DFT results

formula, space group, theory, remark, magnetic moment [Bohr magnetons per atom]
Ta3Nb2Re, Cmmm, r2SCAN+rVV10, -, 0.00
Sc2PdCu, P4/mmm, r²SCAN, -, 0.00
Ni₂Ti₃, Pmmm, r²SCAN, -, 0.00
PuSb₃, C2/m, r²SCAN, -, 0.00
Ga₁₅SbN₁₆, Im3̄m, r2SCANh, -, 0.00
2H-TaTe2, P63/mmc, r2SCAN+rVV10, the magnetic order is undecided, 0.00
Rh₄Ta₁₁, P4₂/mnm, r²SCAN, -, 0.00
Ga₄CoSc, Cmcm, r²SCAN, -, 0.00
defect chalcopyrite cadmium gallium selenide, I4̄, r2SCAN+rVV10, -, 0.00
Rh₆MnMg₅, Cmmm, r²SCAN, -, 0.00
Nb₁₅RuN₂₀, Cm, r²SCAN, -, 0.00
ZnPtPr₂, P2₁/m, r²SCAN, 4f moments left out, 0.00
NbW7, P4/mmm, r²SCAN, -, 0.00
Cu₂PbSiS₄, P3₂21, PBEsol, -, 0.00
NdRbO₂, R3̄m, r²SCAN, 4f moments left out, 0.00
NbTaSe, P4/nmm, r2SCAN+rVV10, -, 0.00
Pd₃Se₂, R32, r2SCAN+rVV10, -, 0.00
GdBrF₂, P2₁/m, r²SCAN, the magnetic order is undecided, 1.75
NaLiSe, Pnma, r2SCAN+rVV10, -, 0.00
FeSb₃O₇, C222₁, r2SCAN+rVV10, -, 0.00
Ca3CdO4, Cmmm, HSE06+D3, -, 0.00
Bi₂FeHo₆, P6̄2m, r2SCAN+rVV10, 4f moments left out; the magnetic order is undecided, 0.05
RhPd3, I4/mmm, r²SCAN, -, 0.65
GaSm₂Ge, P2₁/m, r²SCAN, 4f moments left out; the magnetic order is undecided, 0.18